Calculated properties

Within ωB97M-V/SMD//B3LYP-D4, TS2 for cleavage of the Al–N bond of the AlN model cluster Al(OH)2(H2O)-NH2 by H3PO4 in water (3 further explicit waters, etchant at 1 mol/L, a path on which the metal first binds the new group; at this point: Al-N breaks and H transfer) is found to have a Wiberg index of the scissile Al–N bond to the leaving group of 0.12, an IAO net charge q(Al) of the central atom of 1.53 e and an IAO charge q(N) of the leaving atom of -0.84 e.